According to RPBE, the (001) surface of Mn6FeSnN2 in P4/mmm has a RPBE ΔE_ads(*H) of -0.21 eV.

At the the study of a defect (r2SCAN, along one configuration coordinate) level, a tantalum dopant on a tellurium site in Te2O5 in No. 4 shows a FWHM of the defect emission band at room temperature of 0.65 eV and a defect Huang-Rhys factor S of 13.3.

At the HSE06 level, Li3YN2 in No. 206 shows a calculated energy gap of 3.0 eV.

At the r²SCAN level, La2Rh3Ga in No. 166 shows a modulus of rigidity of 41 GPa and a Young's modulus of elasticity of 111 GPa.

According to r²SCAN, Fe8Ni(30-2) surface in No. 12 has a surface energy of 2.6 J m-2.

According to r2SCAN+rVV10, Ti4C3N in R-3m has a calculated density of 5.05 g/cm³, a ΔE vs. competing phases of 6 meV per atom, an E_coh per atom of 7.24 eV/atom and a DOS at E_F of 0.18 per eV per atom.

According to r²SCAN, NiO in No. 131 (NSP calculation) has a ΔE_f of -1.1 eV/atom. In the lab, NiO (Fm-3m) shows a formation enthalpy of -57.5 kcal/mol, or -1.25 eV/atom (298 K).

According to r²SCAN, La12Ga20O47Se(-111) surface in No. 1 has a surface energy of 1.1 J m-2.